Computed values

HSE06-D3(BJ)//r2SCAN+rVV10 with a CCSD(T) cluster correction gives the etch step (*O)Si(OH)3 + H2O(g) → *OH + Si(OH)4(g) (H2O breaking the last Si-O back bond, with a neighbouring group of the surface as the proton's relay; once the site has reacted with 2 H2O) on a-SiO2 surface with OH coverage of 4.1 nm⁻² (at the Si atom initially coordinated to four O atoms at 1.61, 1.61, 1.63 and 1.65 Å, breaking the 1.63 Å bond, 1.45 nm² supercell) (remark: r2SCAN+rVV10 missed its lab check on barriers; one patch of a glass that a learned potential made; one site of one small amorphous model; the surface is metastable, as it has a lower form) a reaction barrier measured from the adsorbed initial state of 1.62 eV, a transition-state energy relative to the separated reactants of 0.97 eV, an activation energy of the reverse reaction starting from the adsorbed products of 1.14 eV and an overall energy barrier (largest increase from any state to a subsequent one, including desorption) of 1.62 eV.
rev-vdW-DF2//r2SCAN+rVV10 gives the reaction I* + H* → HI(g) (recombinative desorption) at the two atoms of one dimer (Si-I and Si-H) on otherwise unpassivated Si(001)-(2×1) (surface supercell of 2.36 nm²) (remark: r2SCAN+rVV10 missed its lab check on barriers; no saddle was found) an activation energy of 2.77 eV.